First-principles data

GW (G₀W₀@r2SCAN) gives Mn2GeS4 (space group I-42m) a computed band-gap energy of 2.7 eV.
HSE12s gives Sc2AlN (space group P63/mmc) a computed band-gap energy of 0.0 eV.